Computed values

- Mo4GaTe4Se4 (space group F-43m): GGA-PBEsol (remark: doubtful: the smearing may have much effect on the result) net magnetic moment μ 0.05 μB/atom